Calculated properties

At the r2SCAN+rVV10 with HSE06 band edges level, R-3m KLuS2(10-14) on P-4m2 Ga2AsP(100) [zincblende (110)] shows a valence band step from Ga2AsP to KLuS2 of -1.19 eV and a conduction band step from Ga2AsP to KLuS2 of 0.33 eV. According to r2SCAN+rVV10 with HSE06 band edges, Sr2GeSe4(100) on a CaF2(110) substrate has a valence band step from CaF2 to Sr2GeSe4 of 4.49 eV and a conduction band step from CaF2 to Sr2GeSe4 of -2.37 eV. At the r2SCAN+rVV10 level, CdSnAs2(100) on an InAs(100) substrate, fit 3 (remark: not checked against measurements) shows a valence band step from InAs to CdSnAs2 of 0.06 eV and a conduction band step from InAs to CdSnAs2 of 0.04 eV. According to HSE06 hybrid DFT, InGaP2(001) [zincblende (100)] on a ZnSiAs2(100) substrate, fit 4 (remark: not checked against measurements) has a valence band step from ZnSiAs2 to InGaP2 of -0.25 eV and a conduction band step from ZnSiAs2 to InGaP2 of -0.14 eV. According to r2SCAN+rVV10 with HSE06 band edges, Pmc21 AlGaN2(110) [wurtzite (10-10)] on C2/m GaTe(20-1) has a valence band step from GaTe to AlGaN2 of -1.29 eV and a conduction band step from GaTe to AlGaN2 of 1.45 eV. According to r2SCAN+rVV10 with HSE06 band edges, InSe(0001) [P63/mmc] on a K2MgH4(001) substrate has a valence band step from K2MgH4 to InSe of -0.94 eV and a conduction band step from K2MgH4 to InSe of -4.42 eV. According to r2SCAN+rVV10 with HSE06 band edges, orthorhombic BaTiO3(100) on a HfSiO4(110) substrate has a valence band step from HfSiO4 to BaTiO3 of 0.54 eV and a conduction band step from HfSiO4 to BaTiO3 of -3.24 eV. At the HSE06 hybrid DFT level, GaSb(110) on a CdSnAs2(110) substrate (remark: not checked against measurements) shows a valence band step from CdSnAs2 to GaSb of 0.53 eV and a conduction band step from CdSnAs2 to GaSb of 0.99 eV. At the r2SCAN+rVV10 with HSE06 band edges level, P4/nmm LaSF(001) on P4/n SrBr2(001) shows a valence band step from SrBr2 to LaSF of 0.49 eV and a conduction band step from SrBr2 to LaSF of -2.67 eV. According to HSE06 hybrid DFT, CuAlSe2(110) on a ZnSiAs2(110) substrate (remark: not checked against measurements) has a valence band step from ZnSiAs2 to CuAlSe2 of -0.55 eV and a conduction band step from ZnSiAs2 to CuAlSe2 of 0.07 eV. According to HSE06 hybrid DFT, CuInTe2(001) on an InGaSb2(001) [zincblende (100)] substrate, fit 3 (remark: not checked against measurements) has a valence band step from InGaSb2 to CuInTe2 of -0.05 eV and a conduction band step from InGaSb2 to CuInTe2 of 0.67 eV. According to r2SCAN+rVV10 with HSE06 band edges, GeSe(100) on a La2O2Te(101) substrate has a valence band step from La2O2Te to GeSe of -0.95 eV and a conduction band step from La2O2Te to GeSe of -2.23 eV. According to HSE06 hybrid DFT, F-43m SiGe(110) on P-4m2 Si3Ge(112) [diamond structure (110)] (remark: not checked against measurements) has a valence band step from Si3Ge to SiGe of 0.20 eV and a conduction band step from Si3Ge to SiGe of 0.38 eV. According to r2SCAN+rVV10, AgI(110) on an InGaSb2(100) [zincblende (110)] substrate (remark: not checked against measurements) has a valence band step from InGaSb2 to AgI of -0.94 eV and a conduction band step from InGaSb2 to AgI of 0.76 eV. According to r2SCAN+rVV10 with HSE06 band edges, P4/nmm NdOBr(001) on F-43m TiPtGe(110) (remark: 4f levels left out) has a valence band step from TiPtGe to NdOBr of -3.56 eV and a conduction band step from TiPtGe to NdOBr of 0.43 eV. According to r2SCAN+rVV10 with HSE06 band edges, P-4m2 CdZnTe2(100) [zincblende (110)] on Cmcm SnSe(010) has a valence band step from SnSe to CdZnTe2 of -0.46 eV and a conduction band step from SnSe to CdZnTe2 of 0.58 eV. According to r2SCAN+rVV10 with HSE06 band edges, CdGeAs2(110) on an AgGaSe2(110) substrate (remark: not checked against measurements) has a valence band step from AgGaSe2 to CdGeAs2 of 0.66 eV and a conduction band step from AgGaSe2 to CdGeAs2 of -0.27 eV. According to r2SCAN+rVV10 with HSE06 band edges, SiGe(110) on a tetragonal BaTiO3(110) substrate has a valence band step from BaTiO3 to SiGe of 3.24 eV and a conduction band step from BaTiO3 to SiGe of 0.96 eV. According to r2SCAN+rVV10 with dielectric-dependent hybrid r2SCAN band edges, MgGeP2(101) on a CuGaSe2(101) substrate, fit 2 (remark: this method missed its lab check) has a valence band step from CuGaSe2 to MgGeP2 of -0.40 eV and a conduction band step from CuGaSe2 to MgGeP2 of 0.55 eV. According to r2SCAN+rVV10 with dielectric-dependent hybrid r2SCAN band edges, InGaP2(001) [zincblende (100)] on a GaP(100) substrate, fit 2 (remark: not checked against measurements) has a valence band step from GaP to InGaP2 of 0.11 eV and a conduction band step from GaP to InGaP2 of -0.29 eV. At the r2SCAN+rVV10 with dielectric-dependent hybrid r2SCAN band edges level, Si3Ge(112) [diamond structure (110)] on an AlGaAs2(100) [zincblende (110)] substrate, fit 2 (remark: not checked against measurements) shows a valence band step from AlGaAs2 to Si3Ge of 0.51 eV and a conduction band step from AlGaAs2 to Si3Ge of -0.55 eV. According to r2SCAN+rVV10 with HSE06 band edges, P3121 GeO2(10-10) on P63/mmc InGaO3(0001) has a valence band step from InGaO3 to GeO2 of 0.03 eV and a conduction band step from InGaO3 to GeO2 of 2.16 eV. At the r2SCAN+rVV10 with HSE06 band edges level, hexagonal BN(0001) on a Te4O9(0001) substrate shows a valence band step from Te4O9 to BN of 0.23 eV and a conduction band step from Te4O9 to BN of 2.12 eV. At the r2SCAN+rVV10 with HSE06 band edges level, GaP(110) on an AlGaAs2(100) [zincblende (110)] substrate (remark: not checked against measurements) shows a valence band step from AlGaAs2 to GaP of -0.27 eV and a conduction band step from AlGaAs2 to GaP of 0.19 eV.